When Li4Pt3O8 (space group R-3m) is calculated with G0W0 with spin-orbit coupling, the theoretical band gap is 3.39 eV.